Simulation summary

Compound; Case; Theory; Remark; Initial-state O 1s core-level binding energy shift relative to the O average in the defect-free film [eV]; O 1s binding energy shift in the initial-state approximation, relative to the same atom without the defect [eV]
InGaZnO₄ (amorphous, quench rate = 270 K/ps); "O atom (bonded to 2 In and 2 Zn; 3.48 Å from the defect) at interstitial H (charge -1; as a hydroxyl; nearest metals Zn at 2.5 Å, In at 2.5 Å, In at 2.7 Å, Zn at 2.7 Å and Zn at 2.8 Å)"; r2SCAN; "not checked against measurements; a learned potential made the glass; the structure isn't a minimum in HSE06; it may ionize in a larger cell; metals trap two of the electrons, and in HSE06 such forms are almost never as stable as charge +1; includes a lasting rearrangement of the glass; without the cell's charged background, about 0.2 eV higher per unit of positive charge; with the core hole its sign may differ"; 0.02; 0.02